Simulation summary

In at the (11-21)[1-100] symmetric tilt grain boundary in hcp Ru, substituting on the most open Ru site, one solute atom per 0.84 nm²
functional: r²SCAN
remark: this method missed its lab check
segregation energy from a substitutional site in bulk Ru (negative if bound): -0.54 eV